| formula | space group | case | method | remark | result |
|---|---|---|---|---|---|
| C | Fd-3m, No. 227 | Si–Al complex (Si_C–Al_C), lowest-energy configuration for each charge state | DFT-HSE06 | the pair may not be bound | relaxation volume in charge state 0 17.6 Å^3; slope of the defect formation energy versus biaxial strain in the (001) plane (tensile positive) for charge state 0 -909 meV/%; rate of change of the formation energy with uniaxial-stress tensile strain along [110], q = 0, lowest value over orientations -560 meV/%; dE_f/dε for uniaxial stress ∥ [110] (ε > 0 in tension, q = 0, max. over orientations) -341 meV/% |
| bare Ge(100), with buckled dimers (p(2×2)) | - | Cl atom (in Cl3Si; bonded to Si; one of 3 alike) of the adsorbed product of the step SiCl3* → SiCl2* + Cl* (earlier: Si2Cl6 dissociates at its bond to SiCl3; SiCl3 = trichlorosilyl), coverage 0.78 per nm² | HSE06 ΔSCF on r²SCAN+rVV10 geometries | not checked against measurements; the product may have lower forms | Cl 2p3/2 binding energy shift relative to Cl bonded to Si in gas-phase Si2Cl6 -2.08 eV |